DFT results

ilmenite-type LiNbO3 in R-3 was studied in SevenNet-l3i5 (machine-learned potential), where its relative total energy (R-3c phase taken as zero) equals -13.80 meV/atom.
ruthenium cobalt nickel boride (RuCoNi2B4) in No. 6 was studied in SevenNet-l3i5 (machine-learned potential), where its G_VRH equals 69.00 GPa, its Young's modulus E in the Hill approximation equals 191.1 GPa, its Poisson's ratio from the Hill-averaged bulk and shear moduli equals 0.385, its longitudinal wave speed cL in a polycrystal equals 6.889 km/s, its shear sound speed (polycrystalline) equals 2.982 km/s and its θD^el equals 490.0 K.
HfGeO4 in No. 65 (on the lattice of HfSiO4) was studied in HSE06@PBE, where its calculated min. direct gap equals 3.774 eV.
Experiment gives BeTe (F-43m) a smallest direct gap of 4.1 eV (298 K). B3 BeTe was studied in HSE06@PBE, where its calculated min. direct gap equals 4.438 eV.
2H beta-GaSe (-0.75% biaxial strain in the (0001) plane) was studied in PBE+D3(BJ), where its ε⊥ (normal to the (0001) plane) equals 0.403 %.
SnGe2SeTe2 in No. 44 (+2.4% biaxial strain in the (001) plane) was studied in DFT (PBE), where its a-axis lattice constant equals 4.316 Å, its length of lattice vector b equals 6.229 Å, its lattice parameter c equals 13.06 Å, its density ρ equals 5.657 g/cm3, its average nearest-neighbour interatomic distance equals 2.848 Å and its shortest bond length from Ge to its first coordination sphere equals 2.840 Å.
CdZnTe2 in P3m1 was studied in DFT (PBE), where its a-axis lattice constant equals 4.496 Å, its lattice parameter c equals 7.435 Å, its density ρ equals 5.524 g/cm3, its average nearest-neighbour interatomic distance equals 2.722 Å, its shortest bond length from Cd to its first coordination sphere equals 2.814 Å and its longest Cd bond length in the first coordination shell equals 2.845 Å.
Within rev-vdW-DF2, ordered MoSe1.75Te0.25 in No. 8 (remark: doubtful) is found to have a conduction-band effective mass of 0.56 mₑ.